gaseous TaCl3Br, name: bromotrichlorotantalum by ωB97X-D3(BJ) → Ta-Cl distance (center to ligand) 2.274 Å, Ta-Br distance 2.418 Å, smallest Br-Ta-Cl angle 104 degrees, largest Br-Ta-Cl angle 120 degrees, smallest Cl-Ta-Cl angle 104 degrees, largest Cl-Ta-Cl angle 122 degrees
O vacancy in the vicinity of the a-InGaZnO4/a-SiO2 interface (model no. 2), 6.4 Å into the amorphous InGaZnO4 from interface 2, at a site bonded to 2 Ga + 1 In + 1 Zn by HSE06 (remark: one site in one model) → net spin moment (charge state 0) 0.00 μB, shortest distance across the vacancy, Ga-In (charge state 0) 2.74 Å
the reaction CH3NC(CH3)NCH2* + O* → CH3NC(CH3)NCH* + OH* on Co(0001) by rev-vdW-DF2 (remark: this method missed its lab check) → activation barrier from the separately adsorbed reactants 0.94 eV
amorphous indium gallium oxide with an atomic In:Ga ratio of 1:1, O atom (neighbours Ga at 1.98 Å (which has 5 O), In at 2.18 Å (6 O), In at 2.24 Å (6 O), In at 2.45 Å (4 O); 3.63 Å from the defect) at an O vacancy holding one H (charge -1; as H on metal; the missing O was bonded to 3 In; nearest metals In at 1.7 Å, In at 1.9 Å, In at 2.4 Å, Ga at 3.4 Å and In at 3.4 Å) by r2SCAN (remark: such values missed their lab check; a learned potential made the glass; metals trap two of the electrons, and in HSE06 such forms are almost never as stable as charge +1) → quadrupole coupling C_Q of ¹⁷O 2.26 MHz, field-gradient asymmetry η 0.16
pristine W(110), Pt atom (in C8H13Pt; bonded to 4 C, and to 4 W of the surface) of reacted Pt(MeCp)Me3 (split into C8H13Pt (on W) and CH3 (on W)), coverage 0.88 per nm² by r²SCAN+rVV10 (remark: other products may be lower) → shortest bond length Pt-C 2.12 Å, longest bond length Pt-C 2.31 Å, shortest bond length Pt-W (to the surface) 2.65 Å, longest bond length Pt-W (to the surface) 3.25 Å, height above the adsorbate-free surface's top heavy atom 2.1 Å
free-standing wz-ZnO(11-20) (bulk space group P6_3mc, thickness of 10 cation layers), with 2 H2O taken up on each face per 29 Å² cell by r²SCAN+rVV10 (remark: not checked against measurements; sensitive to the arrangement of H; the k-mesh can miss a band edge) → ionisation energy (face with the higher vacuum level) 5.75 eV, ionisation energy (face with the lower vacuum level) 5.73 eV, electron affinity (face with the higher vacuum level) 4.17 eV, electron affinity (face with the lower vacuum level) 4.15 eV, computed band gap (counting any surface states) 1.58 eV
hydroxylated α-Al2O3(0001) termination with 15.3 μ-OH/nm², Al atom (in C2H6Al; bonded to 2 C, and to 2 O of the surface) of the adsorbed product of the step O-SiMe3* + AlMe3 → O-AlMe2* + SiMe4 (earlier: SiMe3(NMe2) binds at O-H and loses NMe2 as HNMe2), coverage 0.73 per nm² by PBEsol ΔSCF on r²SCAN+rVV10 geometries (remark: its lab check passed, but had no case like this; the product may have lower forms) → core-level Al 2p3/2 binding-energy shift (relative to the substrate's own line) -0.15 eV
baddeleyite-type hafnium dioxide, substitutional Ni on the Hf site by HSE06 (remark: less sure for a partly filled d or f shell; the host's gap may be too narrow; this method missed its lab check) → transition level above valence band (+2/+1) 0.65 eV, transition level below conduction band (+2/+1) 5.03 eV, transition level above valence band (+1/-1) 1.03 eV, transition level below conduction band (+1/-1) 4.65 eV, transition level above valence band (-1/-2) 1.42 eV, transition level below conduction band (-1/-2) 4.27 eV
reactant complex of the gas-phase oxidative addition Ru(dmbd)(CO)2 + CH3CH2I → Ru(C2H5)(dmbd)I(CO)2, singlet; dmbd: 2,3-dimethylbutadiene by ωB97M-V//ωB97X-D3(BJ) (remark: not checked against measurements) → enthalpy at 298 K relative to the separated reactants -89.5 kJ/mol
the gas-phase dissociative electron attachment e⁻ + [AlI3]2 → AlI3⁻ + AlI3 by r²SCAN-D4//ωB97X-D3(BJ) (remark: not checked against measurements) → thermochemical threshold energy at 0 K -0.88 eV
InGaZnO4 (amorphous), O atom (neighbours Ga at 1.83 Å (which has 4 O), Zn at 1.87 Å (4 O), In at 2.18 Å (6 O)), defect-free, quenched sample 2, 1 eV broadening, energy scale calibrated to ZnO's measured peak by r²SCAN with a full core hole (remark: not checked against measurements; a learned potential made the glass) → peak cross-section of the O K-edge absorption (1st of 4 peaks) 0.77 Mb, peak cross-section of the O K-edge absorption (2nd of 4 peaks) 1.04 Mb, peak cross-section of the O K-edge absorption (3rd of 4 peaks) 0.43 Mb, peak cross-section of the O K-edge absorption (4th of 4 peaks) 0.41 Mb
CH2F2 on a clean silicon (100) surface, p(2×2) reconstruction with asymmetric (buckled) dimers, coverage 0.85 per nm², intact by r²SCAN+rVV10 → deformation energy of the surface 0.01 eV, deformation energy of the adsorbate 0.02 eV, interaction energy of the deformed adsorbate and surface -0.35 eV, nonlocal dispersion term of the adsorption energy -0.16 eV, zero-point energy change on adsorption 0.02 eV, highest harmonic wavenumber of the adsorbate 3133 cm-1
TiN(001)/a-Al2O3/TiN(001) MIM structure with 5.2 added oxygen atoms per nm², Ti atom (bonded to 1 H at 1.98 Å and 5 N at 2.02 to 2.17 Å; bonded to the added H; in the electrode's outer plane) at H on O's site (1.8 Å into the amorphous Al2O3 from the electrode's outer plane) in a stack by LAK ΔSCF on r²SCAN geometries (remark: atoms' shifts narrowly missed their lab check; one small model of the interface; the stack has a lower, rebuilt form) → core-level Ti 2p3/2 binding energy (from the Fermi level, calibrated to one measured line) 455.35 eV, core-level Ti 2p binding-energy shift (relative to the mean line inside the electrode without the defect) 0.43 eV
CH4/porous graphene (one molecule, free-standing sheet, one C6 ring removed, 6 rim atoms with one H each) by r²SCAN+rVV10 → zero-point correction to the energy relative to the free gas (at the transition state for passing through) 0.171 eV
InAs (F-43m) with S on 3.12% of the As sites (5.6×10²⁰ cm⁻³), periodic array of neutral dopants, at the undoped r2SCAN+rVV10 lattice, no spin-orbit coupling by r2SCAN (remark: not checked against measurements) → band velocity relative to the undoped band's (corrected for the array's band folding, at the Fermi surface) 0.98, spectral weight kept by the unfolded band (at the Fermi surface) 91 %, share of the band on S (at the Fermi surface) 1.7 %, share of the band on the replaced atom before doping (at the Fermi surface) 1.1 %
amorphous In-Ga-Zn oxide (In:Ga:Zn = 1:3:2), Zn atom (neighbours O at 1.95, 1.95, 2.17, 2.17 and 2.21 Å; nearest metal Ga at 2.94 Å), defect-free, quenched sample 2 by HSE06 ΔSCF on r²SCAN geometries (remark: not checked against measurements; a learned potential made the glass) → core-level Zn 2p binding-energy shift (relative to its element's mean in the defect-free film) 0.14 eV
Cu substituting for Al at the asymmetric 31° grain boundary (-5 -3 4)/(-3 2 1) in θ-CuAl2, lowest arrangement found, 3.63 antisite atoms per nm² by r²SCAN + Landauer transport (remark: this method missed its lab check on pure metals' clean boundaries; includes any change in the boundary's own structure) → specific resistance added to the clean boundary's 0.124 fΩ m²
polar o-phase of ZrO2 (Pca2_1) with Si substituting 6.25% of the cations and 1.56% of the O sites left vacant without charge compensation, stress-free, one quasi-random Zr30Si2O63 cell, single domain, axis 1 the long one and 3 along the polarization as counted from fluorite by HSE06 (remark: not checked against measurements) → elastic constant C11 290 GPa, elastic constant C22 371 GPa, elastic constant C33 371 GPa, elastic constant C23 124 GPa, elastic constant C13 86 GPa, elastic constant C12 110 GPa
the gas-phase dissociative ionization e⁻ + Hf(OMe)3 → Hf(OMe)2 + OCH3⁺ (rearranged) + 2 e⁻ by CCSD(T)//ωB97X-D3(BJ) (remark: not checked against measurements) → thermochemical threshold energy at 0 K 11.95 eV
the aqueous equilibrium [VOCl(OH)(H2O)3]⁺ ⇌ [VO2Cl(H2O)3] + H⁺ by DLPNO-CCSD(T)/CBS//B3LYP-D4 plus ωB97M-V/SMD solvation with no outer waters and a literature proton hydration energy (remark: the same calculation in ωB97M-V/SMD missed its lab check; the method's mean absolute error on like measurements is 4.4 log units) → pKa at 25 °C -9.9
clean, distorted cubic TaN(100) surface, surface Ta atom (bonded to 4 N, and to O of the adsorbate; level with the adsorbate-free surface's top heavy atom) beside reacted O3 (split into 3 × O (on Ta)), coverage 0.65 per nm² by PBEsol ΔSCF on r²SCAN+rVV10 geometries (remark: its lab check passed, but had no case like this; the thin slab distorts; the surface is metastable, as it has a lower form; the slab is probably too thin, so it may be 0.4 eV off; other products may be lower) → core-level Ta 4f7/2 binding-energy shift (relative to the substrate's own line) 0.21 eV
stepped Si(001)-(2×1) with rebonded SB steps, Cl-terminated except at the reaction site, reaction CH3* + H* → CH4(g) (recombinative desorption) at two neighbouring rebonded atoms at a step's foot (Ge-CH3 and Ge-H), 4.73 nm² cell by transition-state theory on HSE06-D3(BJ)//r²SCAN+rVV10 (remark: r2SCAN+rVV10 missed its lab check on barriers; a state with two lone dangling bonds may have a lower, spin-polarized form) → log10 of the rate constant of crossing the barrier in s⁻¹ (400 °C) -4.8, log10 of the rate constant of crossing the barrier in s⁻¹ (600 °C) -0.7, log10 of the rate constant of crossing the barrier in s⁻¹ (800 °C) 1.9, log10 of the rate constant of crossing the barrier in s⁻¹ (1000 °C) 3.7
amorphous SiO2 surface carrying 4.1 × 10¹⁴ OH/cm², band of the Si-O stretch of OH bonded to Si (mixed with the motion of the slab's own bonds; the higher in wavenumber of 2 such; one mode per cell) at the reacting site before the step O-H* + SiMe3Cl → O-SiMe2Cl* + CH4, 1.5 nm² cell by PBEsol (remark: one small patch, and a learned potential made the glass) → mean length of the stretching bonds 1.629 Å
SiI3CH3 adsorbed on Si-terminated C49-TiSi2(021) (axes a < c < b) by rev-vdW-DF2 (remark: this method missed its lab check on binding energies) → harmonic free energy of adsorption at 10 Pa (200 °C) 0.75 eV, harmonic free energy of adsorption at 10 Pa (300 °C) 1.02 eV, harmonic free energy of adsorption at 10 Pa (400 °C) 1.29 eV
perovskite CaTiO3 with 2 Al for Ti and 1 O vacancy in 8 formula units, lowest arrangement found, stress-free, space group P1 by r²SCAN+rVV10 (remark: not checked against measurements) → mean bond length of Ca 2.477 Å, shortest bond of Ca 2.281 Å, effective coordination number of Ca 7.7, largest displacement of Ca from its ideal site 0.22 Å, mean bond length of Ti 1.948 Å, shortest bond of Ti 1.910 Å
rutile TiO2 supercell (16 formula units) containing 1 oxygen vacancy and 2 Al substituting for Ti, lowest arrangement found, (110) film at -1% biaxial strain, space group Fmm2, the ideal rutile cell's axes a ≤ b by PBEsol (remark: not checked against measurements; the rutile cell can't hold a distortion that may lower it; for one orientation of the dopants) → lattice constant a 4.575 Å, lattice constant b 4.575 Å, lattice constant c 2.904 Å, volume per formula unit 30.36 Å³, largest deviation of a cell angle from 90° 2.1 degrees
H-covered Si(001)-2×1, strained by −3.0% in its plane, neutral Pb atom on Si's site, 2.22 nm² cell by r²SCAN+rVV10 → change in the cell's outward dipole (with Pb in the sixth atomic layer, from the slab with Pb in the ninth atomic layer) -0.01 e Å
SiFI2 adsorbed on Co/Si-terminated CoSi(100) by rev-vdW-DF2 (remark: some starts fell apart, so it may be short-lived) → shortest bond from adsorbate Si to surface Co 2.18 Å, shortest bond from adsorbate I to surface Co 2.61 Å, F-Si bond length within the adsorbate 1.62 Å, longest Si-I bond length within the adsorbate 2.81 Å
wurtzite aluminum nitride (P63mc), complex formed by H at an interstitial site and an Al-site vacancy, charge 0, Cs symmetry, local vibrational mode: the 3rd highest of 3, a bend or wag of H across its bond to N by HSE06 at r²SCAN's lattice (remark: the ground state's spin is unsure) → harmonic wavenumber 954 cm-1
Ti at the coincidence interface of Cu(111) with N-terminated wurtzite AlN(000-1), one solute atom per 0.72 nm², matched at 13:9 surface cells, rotated by 13.9°, AlN strained by -2.2% and -2.2% by r2SCAN (remark: this method missed its lab check; an idealized interface, with no sites tried inside the AlN; the fracture surfaces are metastable; the conductor would break within itself first; includes a transfer of charge that parted faces wouldn't have) → Rice-Wang change in the work of separation per solute atom (negative if embrittling) (solute on the AlN fracture surface) -3.87 eV, change in the work of separation per area (solute on the AlN fracture surface) -0.86 J/m²
2H-WS2 (P63/mmc), Ga on W's site by DD-RSH-CAM (remark: this method missed its lab check) → lowest stable charge -2 e
subsurface interstitial H under the Ru/Si-terminated CsCl-type RuSi(110) surface, 1.4 H atoms/nm², most stable site 2.15 to 4.3 Å deep by rev-vdW-DF2 → largest displacement of a host atom 0.18 Å, strain energy of the host lattice 0.38 eV